DFT results

| Compound | Space group | System | Method | Electron affinity [eV] | lab value |
|---|---|---|---|---|---|
| tetradymite-type Bi2Te2Se | R-3m | sheet, 1 layer | vdW-DF2 | 4.88 | - |
| Sb2Se3 | Pnma | sheet, 1 layer | LDA | 4.44 | Sb2Se3 (Pnma): electron affinity 4.15 eV |
| tin disulfide (SnS2) | I-42d, No. 122 | (110) surface plane, 8.7 Å thick film | PBE | 5.03 | SnS2 (P-3m1): electron affinity 4.24 eV |
| BiSbI6 | P312 | sheet, 1 layer | PBE+D3(BJ) | 3.90 | - |
| ordered In0.75Al0.25N | P3m1, No. 156 | (11-20) surface plane, 6.9 Å thick film | PBEsol | 4.68 | - |
| Al3P2As | Imm2, No. 44 | (010) surface plane, 11.7 Å thick film | PW91 | 4.47 | - |
| Cd3SeS2 | Cmc2_1, No. 36 | (110) surface plane, 6.3 Å thick film | LDA | 4.31 | - |
| ordered Mg0.4Cd0.2Zn0.4Te | Imm2, No. 44 | (010) surface plane, 4.4 Å thick film | LDA | 3.47 | - |